Computed values

Q: What does PBEsol give for ordered Ba₀.₅Sr₀.₂₅Ca₀.₂₅O (P2/m, #10) (remark: without LO-TO splitting)?
A: The highest zone-center phonon frequency is 429 cm⁻¹.

Task: estimate the r2SCAN result for PbSrSO₆ (P312, #149) (remark: without LO-TO splitting).
Answer: highest zone-center phonon frequency 713 cm⁻¹